{"formula": "Rb2HfAs2", "sg": "Ibam", "xc": "r2SCAN+rVV10", "calculated density [g cm⁻³]": 4.65, "cohesive energy per atom [eV atom⁻¹]": 3.72}
{"formula": "Ba2PtIrN2", "sg": "P4_2/mmc", "xc": "r²SCAN", "calculated density [g cm⁻³]": 9.13, "energy above the lowest-energy combination of other phases [meV/atom]": -39, "cohesive energy per atom [eV atom⁻¹]": 5.16, "density of states at the Fermi level [per eV per atom]": 0.25}
{"formula": "Sc2TlC", "sg": "P6_3/mmc", "xc": "r²SCAN", "calculated density [g cm⁻³]": 6.82, "energy above the lowest-energy combination of other phases [meV/atom]": -3, "cohesive energy per atom [eV atom⁻¹]": 5.08, "density of states at the Fermi level [per eV per atom]": 0.24}
{"formula": "Zr3In", "sg": "I4/mmm", "xc": "r²SCAN", "calculated density [g cm⁻³]": 7.16, "energy above the lowest-energy combination of other phases [meV/atom]": 23, "cohesive energy per atom [eV atom⁻¹]": 5.14, "density of states at the Fermi level [per eV per atom]": 0.85}
{"formula": "cubic perovskite LiSrH3", "xc": "r²SCAN", "calculated density [g cm⁻³]": 2.96, "energy above the lowest-energy combination of other phases [meV/atom]": -23, "cohesive energy per atom [eV atom⁻¹]": 2.68, "experimental value": "density 2.877 g/cm³ (perovskite, X-ray powder diffraction)"}
{"formula": "AuScO2", "sg": "P63/mmc", "xc": "r²SCAN", "calculated density [g cm⁻³]": 8.24, "energy above the lowest-energy combination of other phases [meV/atom]": 17, "cohesive energy per atom [eV atom⁻¹]": 5.71}
{"formula": "ThIr3Al2", "sg": "P6/mmm", "xc": "GGA-PBE", "calculated density [g cm⁻³]": 13.62, "energy above the lowest-energy combination of other phases [meV/atom]": 61, "cohesive energy per atom [eV atom⁻¹]": 6.75, "density of states at the Fermi level [per eV per atom]": 0.39}
{"formula": "Zr2SeS2", "sg": "C2/m", "xc": "GGA-PBEsol", "calculated density [g cm⁻³]": 5.26, "density of states at the Fermi level [per eV per atom]": 0.43}